According to a learned potential, in random cells that it relaxed and DFT didn't, Li4Fe3VO8 [R-3m] (pair: Fe Li) has an E_ord (MLIP) of 35 meV per atom.
At the a learned potential, in random cells that it relaxed and DFT didn't level, the sodium lithium gallium phosphide NaLi2GaP2 [No. 122] (pair: Li Na) shows an E_ord (MLIP) of 13 meV per atom.
According to a learned potential, in random cells that it relaxed and DFT didn't, Mn9Pd10Pb [P4/mmm] (pair: Mn Pb) has an E_ord (MLIP) of 5 meV per atom.
At the a learned potential, in random cells that it relaxed and DFT didn't level, MgPd3HgIn [P3m1] (pair: Hg In) shows an E_ord (MLIP) of 2 meV per atom.
At the a learned potential, in random cells that it relaxed and DFT didn't level, AgSiBO4 [No. 166] (pair: B Si) shows an E_ord (MLIP) of 76 meV per atom.
According to a learned potential, in random cells that it relaxed and DFT didn't, the potassium sodium sulfide K3NaS2 [No. 72] (pair: K Na) has an E_ord (MLIP) of 5 meV per atom.
At the a learned potential, in random cells that it relaxed and DFT didn't level, the lithium zinc oxide Li2ZnO2 [No. 43] (pair: Li Zn) shows an E_ord (MLIP) of 52 meV per atom.
According to a learned potential, in random cells that it relaxed and DFT didn't, CuFeO(PO4) [C2/c] (pair: Cu Fe) has an E_ord (MLIP) of 27 meV per atom.